We ran r²SCAN on lithium metaniobate in R3c, no. 161 (LiNbO3-type structure, in shear on (01-12) along [0-111], other stresses relaxed) (remark: this method missed its lab check) and found that its ideal shear strength (first peak of the true stress) is 10.6 GPa and its ratio of the ideal strength to the shear modulus is 0.137.

We ran GGA-PBEsol on an ordered alloy formed by replacing 1 out of every 8 Al atoms with Y in aluminium nitride in P6_3mc, no. 186 (wurtzite structure, neutral Al7YN8 cell of symmetry P3m1, in shear on (10-10) along [-12-10], other stresses relaxed) (remark: not checked against measurements; earlier instabilities weren't tested) and found that its ideal shear strength (first peak of the true stress) is 11.5 GPa, its engineering shear strain at the peak stress is 24.5 % and its change in the ideal shear strength from the pure host's is -31.7 %.

We ran r²SCAN on gallium monoarsenide in F-43m, no. 216 (under a constant hydrostatic pressure of 8 GPa, in shear on (111) along [11-2], other stresses relaxed, stress and strain counted from the hydrostatic state) (remark: not checked against measurements) and found that its ideal shear strength (first peak of the true stress) is 5.42 GPa and its engineering shear strain at the peak stress is 28 %.

When indium monophosphide in F-43m, no. 216 (under a constant hydrostatic pressure of 4 GPa, in shear on (111) along [11-2], other stresses relaxed, stress and strain counted from the hydrostatic state) is calculated with RPBE (remark: not checked against measurements), the ideal shear strength (first peak of the true stress) is 3.64 GPa and the engineering shear strain at the peak stress is 31.5 %.

When an ordered alloy with As on 1 of 16 Si sites in Si in Fd-3m (neutral Si15As cell of symmetry F-43m, in shear on (111) along [11-2], other stresses relaxed) is calculated with r²SCAN (remark: not checked against measurements; earlier instabilities weren't tested), the ideal shear strength (first peak of the true stress) is 8.72 GPa, the engineering shear strain at the peak stress is 36.7 % and the change in the ideal shear strength from the pure host's is -7.8 %.

We ran GGA-PBEsol on tungsten silicide in I4/mmm, no. 139 (C11b structure, in shear on (001) along [100], other stresses relaxed) (remark: the same calculation in r2SCAN missed its lab check; in r2SCAN an instability sets in before the peak) and found that its ideal shear strength (first peak of the true stress) is 39.6 GPa.

When copper in Fm-3m, no. 225 (in shear on (110) along [1-10], other stresses relaxed) is calculated with RPBE (remark: the same calculation in r2SCAN missed its lab check), the ideal shear strength (first peak of the true stress) is 2.10 GPa.

When strontium titanium trioxide in Pm-3m, no. 221 (cubic perovskite structure, in shear on (001) along [110], other stresses relaxed) is calculated with r²SCAN (remark: this method missed its lab check; in r2SCAN the structure is unstable, or nearly so, even before it's strained; earlier instabilities weren't tested), the ideal shear strength (first peak of the true stress) is 32.7 GPa.

When elemental rhodium in Fm-3m, no. 225 (in shear on (111) along [1-10], other stresses relaxed) is calculated with GGA-PBEsol (remark: the same calculation in r2SCAN missed its lab check), the ideal shear strength (first peak of the true stress) is 15.6 GPa.

We ran RPBE on CeO2 in Fm-3m (fluorite-type structure, in shear on (001) along [110], other stresses relaxed) (remark: the same calculation in r2SCAN missed its lab check; in r2SCAN an instability sets in before the peak) and found that its ideal shear strength (first peak of the true stress) is 6.60 GPa.

We ran RPBE on hafnium(III) nitride in Fm-3m, no. 225 (in shear on (001) along [110], other stresses relaxed) (remark: the same calculation in r2SCAN missed its lab check) and found that its ideal shear strength (first peak of the true stress) is 26.7 GPa.

When Ta in Im-3m (under a constant hydrostatic tension of 2 GPa, in shear on (112) along [-1-11], other stresses relaxed, stress and strain counted from the hydrostatic state) is calculated with GGA-PBEsol (remark: not checked against measurements; in r2SCAN an instability sets in before the peak), the ideal shear strength (first peak of the true stress) is 6.73 GPa and the engineering shear strain at the peak stress is 19.6 %.

When nickel in Fm-3m, no. 225 (in shear on (110) along [1-10], other stresses relaxed) is calculated with r²SCAN (remark: the same calculation in PBEsol missed its lab check), the ideal shear strength (first peak of the true stress) is 9.03 GPa.

When aluminum(III) oxide in R-3c, no. 167 (corundum-type structure, in shear on (01-12) along [01-1-1], other stresses relaxed) is calculated with HSE06 on r²SCAN geometries (remark: the same calculation in r2SCAN missed its lab check), the ideal shear strength (estimated at r2SCAN's peak strain) is 38.1 GPa.

We ran r²SCAN on platinum in Fm-3m, no. 225 (in shear on (111) along [11-2], other stresses relaxed) (remark: this method missed its lab check; a lower, probably false magnetic state was set aside; so low a stress is rough, and there may be a later peak; run without spin, though a magnetic state lies lower at the highest stress; sensitive to the electronic smearing) and found that its ideal shear strength (first peak of the true stress) is 1.07 GPa and its ratio of the ideal strength to the shear modulus is 0.024.

We ran GGA-PBEsol on lithium metatantalate in R3c, no. 161 (LiNbO3-type structure, in shear on (11-20) along [1-100], other stresses relaxed) (remark: the same calculation in r2SCAN missed its lab check; in r2SCAN an instability sets in before the peak) and found that its ideal shear strength (first peak of the true stress) is 11.5 GPa.

When zirconium boride in P6/mmm, no. 191 (AlB2-type structure, in shear on (11-20) along [0001], other stresses relaxed) is calculated with GGA-PBEsol (remark: the same calculation in r2SCAN missed its lab check; in r2SCAN an instability sets in before the peak), the ideal shear strength (first peak of the true stress) is 51.2 GPa.

We ran r²SCAN on zinc monoxide in P6_3mc, no. 186 (wurtzite structure, in shear on (11-22) along [11-2-3], other stresses relaxed) (remark: this method missed its lab check) and found that its ideal shear strength (first peak of the true stress) is 5.69 GPa and its ratio of the ideal strength to the shear modulus is 0.118.

We ran RPBE on columbium in Im-3m, no. 229 (in shear on (123) along [11-1], other stresses relaxed) (remark: the same calculation in r2SCAN missed its lab check) and found that its ideal shear strength (first peak of the true stress) is 8.68 GPa.

When RuAl in Pm-3m (under a constant hydrostatic pressure of 4 GPa, in shear on (110) along [001], other stresses relaxed, stress and strain counted from the hydrostatic state) is calculated with RPBE (remark: not checked against measurements; in r2SCAN an instability sets in before the peak), the ideal shear strength (first peak of the true stress) is 17.5 GPa and the engineering shear strain at the peak stress is 22.7 %.

We ran RPBE on aluminium in Fm-3m, no. 225 (under a constant hydrostatic pressure of 4 GPa, in shear on (111) along [11-2], other stresses relaxed, stress and strain counted from the hydrostatic state) (remark: not checked against measurements; in r2SCAN an instability sets in before the peak) and found that its ideal shear strength (first peak of the true stress) is 3.75 GPa and its engineering shear strain at the peak stress is 19.3 %.

We ran HSE06 on r²SCAN geometries on CdTe in F-43m (in shear on (111) along [11-2], other stresses relaxed) (remark: the same calculation in r2SCAN missed its lab check; a rough estimate, from a coarse k-mesh; another distortion may set in much earlier) and found that its ideal shear strength (estimated at r2SCAN's peak strain) is 2.40 GPa.

When gallium mononitride in P6_3mc, no. 186 (wurtzite structure, in shear on (11-20) along [0001], other stresses relaxed) is calculated with RPBE (remark: the same calculation in r2SCAN missed its lab check; in r2SCAN an instability sets in before the peak), the ideal shear strength (first peak of the true stress) is 25.3 GPa.

When carbon in P6_3/mmc, no. 194 (graphitic structure, in shear on (0001) along [1-100], other stresses relaxed) is calculated with r²SCAN+rVV10 (remark: this method missed its lab check; so low a stress is rough, and there may be a later peak; the crystal gives way abruptly), the ideal shear strength (first peak of the true stress) is 0.26 GPa.

We ran GGA-PBEsol on platinum dialuminide in Fm-3m, no. 225 (fluorite-type structure, in shear on (001) along [100], other stresses relaxed) (remark: the same calculation in r2SCAN missed its lab check; in r2SCAN an instability sets in before the peak) and found that its ideal shear strength (first peak of the true stress) is 3.15 GPa.

When SiC in P63mc (4H polytype, in shear on (11-22) along [-1-123], other stresses relaxed) is calculated with r²SCAN (remark: this method missed its lab check), the ideal shear strength (first peak of the true stress) is 35.5 GPa and the ratio of the ideal strength to the shear modulus is 0.186.

We ran RPBE on nickel monosilicide in Pnma, no. 62 (MnP-type structure, axes b < a < c, in shear on (010) along [001], other stresses relaxed) (remark: the same calculation in r2SCAN missed its lab check; not well converged with the k-mesh, so an early peak may not be real) and found that its ideal shear strength (first peak of the true stress) is 8.41 GPa.

When magnesium monoxide in Fm-3m, no. 225 (in shear on (110) along [1-10], other stresses relaxed) is calculated with GGA-PBEsol (remark: the same calculation in r2SCAN missed its lab check; in r2SCAN an instability sets in before the peak), the ideal shear strength (first peak of the true stress) is 15.0 GPa.

When boron monoarsenide in F-43m, no. 216 (in shear on (111) along [11-2], other stresses relaxed) is calculated with HSE06 on r²SCAN geometries (remark: the same calculation in r2SCAN missed its lab check; a rough estimate, from a coarse k-mesh; another distortion may set in much earlier), the ideal shear strength (estimated at r2SCAN's peak strain) is 21.6 GPa.

When boron nitride in F-43m, no. 216 (in shear on (111) along [11-2], other stresses relaxed) is calculated with RPBE (remark: the same calculation in r2SCAN missed its lab check; the crystal gives way abruptly), the ideal shear strength (first peak of the true stress) is 64.5 GPa.

When lanthanum sesquioxide in P-3m1, no. 164 (A-type structure, in shear on (10-11) along [-12-10], other stresses relaxed) is calculated with r²SCAN (remark: this method missed its lab check; the indices depend on the axes' setting, which may be turned 180° about c from the usual one), the ideal shear strength (first peak of the true stress) is 4.66 GPa and the ratio of the ideal strength to the shear modulus is 0.236.

We ran GGA-PBEsol on elemental iron in Im-3m, no. 229 (in shear on (110) along [1-11], other stresses relaxed) (remark: this method missed its lab check; functionals differ widely for this metal) and found that its ideal shear strength (first peak of the true stress) is 9.62 GPa and its ratio of the ideal strength to the shear modulus is 0.107.